Li2ThI6 in P-31m by r²SCAN+rVV10 => net moment 0.00 μB per atom
NaLaOS in P4/nmm by r²SCAN+rVV10 => net moment 0.00 μB per atom
hafnium oxysulfide in P4/nmm by r²SCAN+rVV10 => net moment 0.00 μB per atom
Cs2PdHgH6 in I4/mmm by r2SCAN meta-GGA => net moment 0.00 μB per atom
Na7Li2Ca3O4 in P-3m1 by r2SCAN meta-GGA => net moment 0.00 μB per atom
LaMgNSe in P3m1 by r2SCAN meta-GGA => net moment 0.00 μB per atom
Li2RhGa in F-43m by r2SCAN meta-GGA => net moment 0.00 μB per atom
HfW3O8 in P3m1 by HSE06 hybrid DFT => net moment 0.00 μB per atom
Sr3Hg8Tl3Te2 in R-3m by r²SCAN+rVV10 => net moment 0.00 μB per atom
rock-salt germanium monosulfide in Fm-3m by r²SCAN+rVV10 => net moment 0.00 μB per atom
cubic lithium sulphide by HSE06 hybrid DFT => net moment 0.00 μB per atom
LuAgSe2 in P212121 by r²SCAN+rVV10 => net moment 0.00 μB per atom
α-magnesium diphosphate in P21/c by r2SCAN meta-GGA => net moment 0.00 μB per atom
Zr8MoTc in P4/m by r2SCAN meta-GGA => net moment 0.00 μB per atom
anti-Ruddlesden-Popper Sr4P2O by r2SCAN meta-GGA => net moment 0.00 μB per atom
Y6Ru2N3 in P4/mmm by r²SCAN+rVV10 => net moment 0.00 μB per atom
CaPbCu2Te3 in Pnma by r²SCAN+rVV10 => net moment 0.00 μB per atom
CaZnBeN2 in P3m1 by r2SCAN meta-GGA => net moment 0.00 μB per atom
Ni2P3S in P21 by r2SCAN meta-GGA => net moment 0.00 μB per atom
NaGeP in P63mc by DFT (PBE) => net moment 0.00 μB per atom
CuCoS4 in P21/c by r2SCAN meta-GGA (remark: the magnetic order is undecided) => net moment 0.07 μB per atom
BaGaSbO in R3m by r2SCAN meta-GGA => net moment 0.00 μB per atom
VNiPt in Imm2 by r2SCAN meta-GGA => net moment 0.00 μB per atom
lead hafnate in P4mm by HSE06 hybrid DFT => net moment 0.00 μB per atom